Simulation summary

Compound	Symmetry	Case	Theory	Remark	Result
zinc blende AlN with Sr on 25% of the cation sites and Sn on 25% of the cation sites	-	stress-free, one quasi-random Al24Sr12Sn12N48 cell	r2SCAN+rVV10	-	effective coordination number of Al 3.7; mean bond length at Al sites 1.916 angstrom; effective coordination number of Sn 3.9; mean bond length at Sn sites 2.084 angstrom; effective coordination number of Sr 4.0; mean bond length at Sr sites 2.418 angstrom
AuAl2	Fm-3m	dissolved Mn, rich limits set by the pure elements or spontaneous vacancies, ignoring other compounds	optB86b-vdW on r2SCAN geometries	the same calculation in r2SCAN missed its lab check	equilibrium activation energy for diffusion by the Al vacancy mechanism, relative to its most stable site (Au-rich limit) 2.00 eV; equilibrium activation energy for diffusion by the Al vacancy mechanism, relative to its most stable site (Al-rich limit) 3.29 eV
gas-phase dissociation Fe(dmbd)(CO)3⁻ (rearranged) → Fe(CO)3⁻ + dmbd	-	dmbd: 2,3-dimethylbutadiene	ωB97M-V//ωB97X-D3(BJ)	not checked against measurements; the double hybrid and the other functionals disagree; a ground state's spin is unsure	fragmentation energy at 0 K 1.56 eV
Rh(CH2CHCHCH2)Cp adsorbed on Rh(111) precovered with 12.7 H per nm²	-	slab cell with a surface area of 1.57 nm²	rev-vdW-DF2	-	shortest Rh(adsorbate)–Rh(surface) bond length 2.54 angstrom; shortest interfacial C–Rh bond, adsorbate C to surface Rh 2.12 angstrom; maximum Rh–C bond distance in the adsorbate 2.22 angstrom; longest C-C bond length in the adsorbate 1.50 angstrom
amorphous 2:1:3 indium-gallium-zinc oxide	-	Zn atom (bonded to 4 O; to 5 O without the defect; 3.74 Å from the defect) at interstitial H (charge -1; as H on metal; nearest metals Zn at 1.6 Å, Zn at 1.7 Å, Ga at 2.5 Å, Zn at 2.5 Å and Ga at 3.0 Å)	r2SCAN	such values missed their lab check; a learned potential made the glass; usually not the lowest form at this charge	⁶⁷Zn quadrupolar coupling constant C_Q 17.9 MHz; electric-field-gradient (EFG) asymmetry η 0.14
single Mo impurity atom in a bond-switched amorphous SiO₂ network at ordinary density	-	+2 charge state, Fermi level at the middle of the gap, averaged over supercells using the most stable site in each	DD-PBE0 on r2SCAN geometries	not checked against measurements; the glass is a bond-switching model	insertion energy relative to an isolated Mo atom -1.70 eV
amorphous 1:4:1 indium-gallium-zinc oxide	-	Zn atom (bonded to 4 O at 1.87 to 2.12 Å), melt-quench model no. 4, without defects	HSE06 on r2SCAN geometries	such values missed their lab check; a learned potential made the glass	⁶⁷Zn quadrupolar coupling constant C_Q 29.4 MHz
Ta2N	P-31m	Br trapped at a vacancy of Ta, Br next to 7 Ta and 4 N	r2SCAN	not checked against measurements; the lowest interstitial has a host atom off its site, which may take a high barrier to reach; in the undisturbed crystal it would dissolve less, bind to vacancies more strongly and perhaps move faster; the small cell strains the interstitial, raising its energy	ZPE-uncorrected E_bind(Br_i–vacancy) with attraction taken as positive 5.82 eV; binding energy Eb between the vacancy and the Br interstitial (zero-point vibrations included, positive if binding is favourable) 5.83 eV
hexagonal tantalum disilicide	P6₂22	vacancy-mediated Pd diffusion, replacing tantalum, with a tantalum-site vacancy as its partner	PBEsol on r2SCAN geometries	not checked against measurements; an upper bound; activation energies built on it missed their lab check	migration barrier in all three dimensions 5.41 eV; highest transition-state energy among the impurity hops, referenced to the ground-state impurity–vacancy complex 4.72 eV
cubic aluminum arsenide	F4̄3m	uniaxial deformation normal to the (110) planes, Poisson effect suppressed	RPBE	-	true stress in tension at 18% strain 13.0 GPa; true stress in tension at 21% strain 13.6 GPa; true stress in tension at 24% strain 13.8 GPa; true stress in tension at 27% strain 13.9 GPa; true stress in tension at 30% strain 13.6 GPa; true stress in tension at 33% strain 13.2 GPa
shorted capacitor of tetragonal (P4mm) PbTiO₃ (001) on SrO-ended SrRuO₃(001) and under Al(001)	-	film of 17 cation planes, TiO₂-terminated on both sides, cubic SrRuO₃ perovskite and fcc aluminum adopting the film's in-plane lattice, abrupt single-domain model, polarized away from the top interface	r2SCAN+rVV10	not checked against measurements; an electrode reconstructed; carriers spilled into the film in r2SCAN+rVV10, so barriers and fields reflect a pinned band edge, not the interface	out-of-plane polarization of the mid-film structure, evaluated at zero field 89.6 μC/cm2; electric flux density D at mid-thickness of the film 89.5 μC/cm2
beta-gallium(III) oxide	C2/m	F_O-V_Ga, mean bond lengths 1.84 Å to the 4 O neighbours of the Ga site and 1.91 Å to the 3 Ga neighbours of the O site, net magnetization 1 μB at charge -1 and 0 μB at charge -2, metastable configuration of charge -1	HSE06	the carrier changes its orbital on the way; the host also self-traps holes; such barriers missed their lab check, and real ones can be far lower	hole capture barrier from Marcus theory (initial charge state -2) 0.02 eV
aqueous cleavage of the Ti-N bond of Ti(OOH)(OH)2-NHTi(OH)3 (a cluster model of titanium nitride in peroxide) by HF	-	3 extra explicit H2O, [etchant] = 1 M, incoming ligand coordinates to the metal first	LC-ωPBE-D3(BJ)/SMD//B3LYP-D4	this method missed its lab check; the change with temperature is unreliable; the metal has fewer neighbors than in many solids, so may react far more easily than its film; the metal may hold too few waters; ωB97M-V's barriers on metals are below measured ones; forms with a further bridge, which can be much lower, were left out	log10 of the Eyring rate constant per bond (s⁻¹) at 80 °C and 1 M etchant 8.9
amorphous In2O3	-	In atom (bonded to 5 O; to 6 O without the defect; 2.72 Å from the defect) at an O vacancy (charge +2; the missing O was bonded to 4 In; nearest metals In at 2.3 Å, In at 2.5 Å, In at 2.5 Å, In at 2.7 Å and In at 3.7 Å)	HSE06 on r2SCAN geometries	such values missed their lab check, which had only other elements; a learned potential made the glass; the sign means little, as η is near 1	C_Q(¹¹⁵In) -263 MHz
polar orthorhombic (Pca21) HfO2 with La on 12.5% of the cation sites and compensating vacancies on 3.12% of the O sites, with the dopants filling adjacent cation planes in turn, normal to the polar phase's b axis	-	stress-free, Hf28La4O62 cell, uniform polarization reversal with oxygen crossing the cation planes, through Pbcm	LDA	not checked against measurements; includes an atom's hop to another site	ferroelectric switching barrier 135.0 meV per formula unit; relative energy of the reversed state (initial state = 0, dopants not redistributed) 17.3 meV per formula unit; c-axis spontaneous polarization, half the polarization change on switching 64.7 μC/cm2
monoclinic hafnia	-	Si_Hf-Si_Hf, overall spin moment 1 μB when the defect charge is +1, 0 μB when it is 0	r2SCAN	from an extrapolated curve; such values missed their lab check	reorganization energy in charge state +1, from the optimized geometry of charge state 0 1.05 eV; S (q = +1, from the q = 0 geometry) 33
InF3(01-12)	-	ligand transfer F* + SnCl4 → Cl* + SnFCl3, which hands Cl to a top In atom (originally bonded to 6 F), 1.17 nm² cell	rev-vdW-DF2//r2SCAN+rVV10	not checked against measurements	lowest bound-state energy found, referenced to the separated reactants -1.37 eV; ΔE_reaction, most strongly bound state found to noninteracting products 1.35 eV
wurtzite gallium(III) nitride	-	P_N-V_N, charge -1, Cs symmetry, local vibrational mode: the 3rd highest of 3, in a phonon gap	r2SCAN	its lab check passed, but had no case like this	harmonic wavenumber ν̃ 436 cm⁻¹
zinc-blende GeSi	-	Cᵢ, ordered structure, charge state +1, 1 unpaired electron	PBEsol (partly with r2SCAN force constants) + T-matrix	not checked against measurements; leaves out scattering by the defect's spin or reorientation; from a small supercell, whose images affect the defect strongly; the real, disordered material conducts heat much less well	first (lowest) phonon-scattering resonance frequency, from phase shifts, whether sharp or broad 1.7 THz
CH₄ adsorbed on a fluorinated hexagonal La₂O₃(0001) surface carrying 15.0 F atoms per nm²	-	molecular adsorption, coverage 0.83 nm⁻²	ωB97M-V//r2SCAN+rVV10	not checked against measurements; one of several forms of this termination; the surface is metastable, as it has a lower form	adsorption energy (negative if bound) -0.22 eV
cubic indium(III) arsenide	F4̄3m	biaxial tension, εxx = εyy, σzz = 0, z ⊥ (111)	r2SCAN	-	relative volume change at 24% biaxial strain 38.6 %; relative volume change at 26% biaxial strain 42.0 %
TiN	Fm-3m	C migration by the interstitial mechanism, at rest C takes a site of N and pushes that atom out, under 1 bar each of CH4 and H2, as if the solution stayed dilute and no compound formed	r2SCAN+rVV10 + harmonic transition-state theory on rescaled r2SCAN geometries and vibrations	not checked against measurements; a lower path may have been missed	log10 P (permeability in atoms/m/s, T = 100 °C) -86.5; log10 P (permeability in atoms/m/s, T = 400 °C) -35.5; log10 P (permeability in atoms/m/s, T = 800 °C) -11.6
cyclo[CH(SiCl₃)CHCHCHCH] adsorbate on the Si-terminated (110) surface of Mo₅Si₃	-	-	r2SCAN+rVV10//rev-vdW-DF2	the same calculation in rev-vdW-DF2 missed its lab check on binding energies	harmonic-oscillator adsorption free energy at 10 Pa, 200 °C -0.31 eV; harmonic-oscillator adsorption free energy at 10 Pa, 300 °C 0.00 eV; harmonic-oscillator adsorption free energy at 10 Pa, 400 °C 0.31 eV
P substituting for Al at the coincidence interface of Al-terminated θ-CuAl2(001) with Ti(0001)	-	one solute atom per 1.08 nm², matched at 3:15 surface cells, rotated by 15°, Ti strained by 0.1% and -3.6%	PBEsol	the same calculation in r2SCAN missed its lab check; an idealized interface, with no sites tried inside the Ti; the partner has distorted; may depend strongly on the coverage; the interface was relaxed in a higher electronic state; the conductor would break within itself first; the fracture surfaces are metastable	Rice-Wang change in cleavage work per impurity atom (negative when embrittling), impurity left on the Ti side of the cleaved interface -0.68 eV
the reaction CH3CH2OH* → CH3CHOH* + H* on Ru(0001) precovered with 9.8 CO per nm²	-	1.02 nm² cell	rev-vdW-DF2	this method missed its lab check on clean surfaces' barriers; the barrier may be too high, as the path starts above the reactants' lowest state; any barrier to entering the layer is left out	ETS relative to the gas-phase reactant 0.26 eV
bilayer of a-Al₂O₃ on top of a-InGa₃Zn₂O₈	-	Al atom (bonded to 4 O at 1.81 to 1.93 Å and 1 N at 1.84 Å; bonded to the added N; 3.4 Å into the amorphous Al2O3 from the interface) at an O vacancy with added N (charge 0; spin moment 1 μB; 5.2 Å into the amorphous Al2O3 from the interface) in a stack	HSE06	one small model of the interface; includes a wider rearrangement of the stack	ground-state IAO charge of Al 1.26 e
wurtzite AlN	P63mc	Ga on Al's site next to a vacancy of Al, net spin 2 μB at charge +1 and 3 μB at charge 0	r2SCAN	may be a broken-symmetry spin state	ΔQ in the one-dimensional configuration coordinate diagram (+1/0) 0.82 amu^½ Å; maximum atomic displacement between charge states +1 and 0 0.05 angstrom
Al(CH₃)₂Cl* → Al(CH₃)Cl* + CH₃* on Cl-precovered (7.5 nm⁻²) Al/Ni-terminated NiAl(110)	-	slab cell with a surface area of 0.94 nm²	RPBE//rev-vdW-DF2	the layer rearranges into a higher form than its reference, and a lower one may exist; an adsorbed state may be short-lived; only an estimate, as no saddle converged; the reactant is unbound in this method, so this means little	ETS − EIS, with the adsorbed reactant as initial state 0.86 eV
amorphous 4:2:3 indium-gallium-zinc oxide	-	O atom (bonded to 2 In and 2 Zn; 2.62 Å from the defect) at an O vacancy with one H 3.5 Å away (charge -1; as H on metal; the missing O was bonded to 3 In and 1 Zn; the metals nearest to the vacant site are In at 1.9 Å, In at 2.2 Å, In at 2.2 Å, In at 2.4 Å and Zn at 2.9 Å)	HSE06 on r2SCAN geometries	such values missed their lab check; a learned potential made the glass; it may ionize in a larger cell; metals trap two of the electrons, and in HSE06 such forms are almost never as stable as charge +1	¹⁷O quadrupolar coupling constant C_Q 3.15 MHz
H interstitial in amorphous Ga-Sn-Zn-O (Ga:Sn:Zn = 1:2:4)	-	mean across sites	r2SCAN + transition-state theory	a learned potential made the glass; not checked against measurements	log₁₀ Γ (Γ in s⁻¹), minimum-barrier H hop between metal sites, charge -1, T = 100 °C 3.5; log₁₀ Γ (Γ in s⁻¹), minimum-barrier H hop between metal sites, charge -1, T = 250 °C 6.3; log₁₀ Γ (Γ in s⁻¹), minimum-barrier H hop between metal sites, charge -1, T = 400 °C 7.9
MgZn7Se8	F-43m	Cu on Mg's site, an ordered alloy	DD-RSH-CAM	this method missed its lab check on levels	FWHM at 300 K of the luminescence from electron capture by a centre of charge 0 0.25 eV
initially unpassivated aluminum (100) surface with bromine adsorbed to an areal density of 9.4 atoms/nm²	-	removal of one surface atom as AlBr3(g), 1.27 nm² slab cell	r2SCAN+rVV10	not checked against measurements; a rebuilt layer, which a real surface needn't reach; an upper bound	lowest removal energy found among the sites, with any ligands supplied by the surface 1.06 eV